Compound & Space group & System & Theory & Remark & Result \\
\hline
manganous sulfide & Cmc2$_1$ & - & MN15-L & - & net spin moment 0.00 μB/atom \\
Ag$_2$TiInO$_4$ & C2/m & - & MACE-MPA-0 (machine-learned potential) & not the ground state & elastic-constant Debye temperature T$_D$ 278.1 K \\
HfPt$_3$ & Pm$\bar{3}$m & in the TiPt$_3$ lattice & r2SCAN meta-GGA & - & electrical resistivity at 300 K 5.8 μΩ·cm \\
Ga2Al2N3P & Cmm2 & - & PET-OMAD-S (machine-learned potential) & - & bulk modulus B 148 GPa \\
TaPt2SSe5 & P3m1 & +1.6% biaxial strain in the (0001) plane & TM & - & density of states within about 0.2 eV of the Fermi energy 0.287 states/eV per atom \\
Pt2Ni2CuRu3 & Fmmm & +2% biaxial strain in the (001) plane & PET-MAD-S 1.6 (machine-learned potential) & - & strain energy per atom 9.428 meV per atom; direction-averaged in-plane stress σ$_{ip}$ (positive for tension) 5.620 GPa \\
PtTeO$_4$ & I$\bar{4}$ & - & optB86b-vdW & - & calculated band gap E$_g$ 0.27 eV \\
HfNbMo$_2$ & Fm$\bar{3}$m & - & HSE06 hybrid DFT & doubtful: it includes the strain energy of another functional's geometry & formation enthalpy 0.02 eV per atom \\